[rVV10] ZnSiSe₃ [#8]: average volume per atom = 24.6 A^3/atom